First-principles data

DyMg2S3 (space group P-3m1) by r2SCAN+rVV10, for the best-conducting or the mean polarisation → photon energy at which the interband ε2 reaches 1 for the best-conducting or the mean polarization 1.89 eV, lowest plasmon resonance energy (max-conductivity or avg. polarization) 1.68 eV
BaSeF (space group C2/m) by r2SCAN, for the best-conducting or the mean polarisation → photon energy at which the interband ε2 reaches 1 for the best-conducting or the mean polarization 0.49 eV, lowest plasmon resonance energy (max-conductivity or avg. polarization) 1.76 eV